Crystal & Space group & Case & Functional & Result & measured \\
\hline
ZrTeO$_{4}$ & P2$_{1}$/c & - & DD-r²SCANH with spin-orbit coupling & computed bandgap energy 4.60 eV & - \\
Mg7Be16N15 & C2/m & neutral N vacancy, N-rich & r2SCAN & ΔE$_{f}$ 2.23 eV & - \\
Co3Ni4Ga5 & P-3m1 & neutral Co vacancy & r2SCAN & total magnetic moment change ΔM upon vacancy formation -1.05 μ_B & - \\
SiS & P21/c & - & HSE06+D3 & E$_{f}$ -0.48 eV atom⁻¹ & - \\
TaVO$_{4}$ & P2/c & - & r²SCAN+rVV10 & bulk elastic modulus 225 GPa & - \\
Pt2InP & P-4m2 & - & r²SCAN+rVV10 & average volume per atom 21.4 Å³ per atom & - \\
ZnPtV$_{2}$O$_{8}$ & Pnnm & - & r²SCAN+U & average volume per atom 12.2 Å³ per atom & - \\
CaF2-type cobalt disilicide & - & - & PBEsol & modulus of rigidity (G) 75 GPa; Young's modulus E 199 GPa & Young's modulus 160 GPa \\